Simulation summary

| Crystal | Space group | Functional | Formation energy [eV per atom] |
|---|---|---|---|
| VMoO5 | P4/n | BLYP | -2.33 |